Simulation summary

CeNiSn [Pnma] was studied in DFT (r2SCAN), where its D_calc equals 8.13 g/cm^3, its decomposition energy ΔEd (compound minus competing phases) equals 27 meV per atom, its cohesive energy Ec equals 4.59 eV per atom and its density of states at the Fermi energy equals 1.12 per eV per atom. Within DFT (r2SCAN), Cr3MnZnB5 [Cmcm] is found to have a D_calc of 6.24 g/cm^3, a decomposition energy ΔEd (compound minus competing phases) of 74 meV per atom, a cohesive energy Ec of 4.91 eV per atom and a density of states at the Fermi energy of 0.45 per eV per atom. Within DFT (r2SCAN), ordered Cs0.5K0.5FeO2 [C2221] is found to have a D_calc of 4.13 g/cm^3, a decomposition energy ΔEd (compound minus competing phases) of 9 meV per atom and a cohesive energy Ec of 4.55 eV per atom. CoZnGa3 [R-3m] was studied in DFT (r2SCAN), where its D_calc equals 6.68 g/cm^3, its decomposition energy ΔEd (compound minus competing phases) equals 79 meV per atom, its cohesive energy Ec equals 3.02 eV per atom and its density of states at the Fermi energy equals 0.50 per eV per atom. CrVO3(PO4) [P1] was studied in r2SCAN+U, where its D_calc equals 3.48 g/cm^3 and its decomposition energy ΔEd (compound minus competing phases) equals 69 meV per atom. (C2H6SBr)2(TeBr6) [P-1] was studied in r2SCAN+D4, where its D_calc equals 2.92 g/cm^3 and its decomposition energy ΔEd (compound minus competing phases) equals 19 meV per atom. CdHgSiTe4 [I-4] was studied in DFT (r2SCAN), where its D_calc equals 6.10 g/cm^3, its decomposition energy ΔEd (compound minus competing phases) equals 4 meV per atom and its cohesive energy Ec equals 2.45 eV per atom. Within r2SCAN+U, Ni9O8F2 [C2/m] is found to have a D_calc of 6.19 g/cm^3.